First-principles data

Y3Pd2Au (P4/mmm) / r²SCAN / ħω_p 5.43 eV / rms band velocity at the Fermi level 6.47 ×10⁵ m/s / figure of merit ρ_0λ 11.1 ×10⁻¹⁶ Ω m² / smallest intraband plasma frequency 4.92 eV / maximum Drude plasma frequency 5.67 eV / product of bulk resistivity and mean free path (ρ_0λ) along the optimal axis 10.3 ×10⁻¹⁶ Ω m²
orthorhombic YAu (Cmcm, No. 63) / r²SCAN / ħω_p 3.79 eV / rms band velocity at the Fermi level 4.36 ×10⁵ m/s / figure of merit ρ_0λ 15.9 ×10⁻¹⁶ Ω m² / smallest intraband plasma frequency 3.45 eV / maximum Drude plasma frequency 4.12 eV / product of bulk resistivity and mean free path (ρ_0λ) along the optimal axis 13.9 ×10⁻¹⁶ Ω m²
tetragonal YAcO₂Se (P4mm, No. 99) / r²SCAN / average Bader volume per Y atom 14.8 Å³ / average Bader volume per Ac atom 23.2 Å³ / average Bader volume per O atom 16.6 Å³ / average Bader volume per Se atom 41.2 Å³
tetragonal Sr₂Cu₄GeAs₃ (P4̄m2, No. 115) / r²SCAN / average imaginary part of the interband relative permittivity (800–2500 nm) 26